When a zirconium-for-hafnium substitution paired with a magnesium-for-hafnium substitution in monoclinic HfO2 (P2_1/c) is calculated with HSE06 (remark: the host may rearrange around Mg_Hf–Zr_Hf(+1); a lower state of Mg_Hf–Zr_Hf(+1) may be missing; shallow levels aren't counted), the most positive stable charge state is 1 e.